compound; system; theory; remark; ΔE‡ relative to the adsorbed state [eV]; TS energy relative to separated reactants [eV]; energy barrier of the back reaction from the adsorbed products [eV]
α-cristobalite SiO2(101) with 4.9 ≡Si-OH per nm² (one OH per surface Si bearing it); "etch step (*NH)2(*O)SiF + HF(g) + H2O(g) → (*NH)(*O)SiF2···*NH2 + H2O(g) (HF adding across the Si-N back bond, with H2O as the proton's relay; NH in place of two of the site's O neighbours), 1.63 nm² surface cell"; RPBE//r2SCAN+rVV10; r2SCAN+rVV10 missed its lab check on barriers; 1.02; 0.38; 0.58